DFT results

dissociation of adsorbed CH$_{3}$OH into adsorbed CH$_{2}$OH and H on Cl-precovered Mo(110) (5.3 Cl atoms per nm²), in-plane cell area 1.12 nm² by r2SCAN+rVV10//rev-vdW-DF2 (remark: the same calculation in rev-vdW-DF2 missed its lab check on clean surfaces' barriers; the barrier may be too high, as the path starts above the reactants' lowest state) → forward activation barrier from the adsorbed reactant 1.01 eV, change in transition-state energy from the clean surface, with both energies relative to the gas 0.48 eV